Simulation summary

CaCdF4 (No. 166), +2.25% biaxial strain in the (10-10) plane
functional: PBE
c-axis length: 19.55 Å
mass density: 4.453 g/cm^3
mean nearest-neighbour (NN) spacing: 2.343 Å
shortest center-to-vertex distance in the F coordination polyhedron: 2.337 Å
longest F bond length in the first coordination shell: 2.437 Å
strain perpendicular to the (10-10) plane: -2.310 %